DFT results

crystal	space group	case	theory	remark	surface energy [J/m2]	measured
bcc Fe	Im-3m	(110) surface, 4.0 Å film	BLYP	-	2.00	Fe (δ, Im-3m): mean surface energy = 1.91 J/m² (at melting point, in argon, zero creep)
ordered Mg0.8Cd0.2Ag(110)	P4/mmm, No. 123	slab thickness = 9.5 Å	r2SCAN+rVV10	doubtful: it includes the strain energy of another functional's geometry	1.07	-
W3Mo4(001)	C2/m, No. 12	slab thickness = 10.5 Å	EAM (force field)	-	2.55	-
La3Ga(111)	Pm-3m, No. 221	slab thickness = 5.7 Å	LDA (VWN)	doubtful: it includes the strain energy of another functional's geometry	0.85	-
AuCu2(11-20)	P-3m1, No. 164	slab thickness = 4.2 Å	EAM (force field)	-	1.68	-
W3Ge2Si4	C2/m	(010) surface, 6.8 Å film	SCAN	doubtful: it includes the strain energy of another functional's geometry	2.31	-
MnNiO2(110)	P4/mmm, No. 123	slab thickness = 6.5 Å	PET-OMat-S (machine-learned potential)	not the ground state	0.63	-
WCoAl(0001)	P3_112, No. 151	slab thickness = 6.4 Å	GGA-PBE	doubtful: it includes the strain energy of another functional's geometry	1.59	-
InGaAlSb3(100)	Imm2, No. 44	slab thickness = 6.7 Å	PBE+D3	doubtful: it includes the strain energy of another functional's geometry	0.61	-
Li4NCl(11-20)	R-3m, No. 166	slab thickness = 5.4 Å	PET-MAD-S 1.6 (machine-learned potential)	-	0.54	-
CuInSSe(11-20)	R3m, No. 160	slab thickness = 4.0 Å	PET-OMAD-S (machine-learned potential)	-	0.29	-
lutetium fluoride(10-10)	P-3m1, No. 164	slab thickness = 16.5 Å	PBE+D3(BJ)	-	0.51	-
RuGe(110)	Pm-3m, No. 221	slab thickness = 4.3 Å	PET-OMat-S (machine-learned potential)	-	1.34	-
TiPdSi2(010)	P2_1/m, No. 11	slab thickness = 5.3 Å	GGA-PBEsol	-	1.59	-
Na3Cl2Br(110)	I4/mmm, No. 139	slab thickness = 5.7 Å	r²SCAN	-	0.18	-
anti-NiAs-type niobium nitride(10-10)	-	slab thickness = 5.2 Å	MACE-MPA-0 (machine-learned potential)	-	1.82	-